At the r2SCAN level, Hf₆MoIn₅ in Cmmm, no. 65 shows an atomic volume of 21 Å3/atom.